We ran r²SCAN+D3(BJ) on SbAsP2 [P1, No. 1] (remark: doubtful: it includes the strain energy of another functional's geometry) and found that its alloy formation enthalpy from the Cmc21 parent compounds AsP and SbP is 21.88 meV atom⁻¹.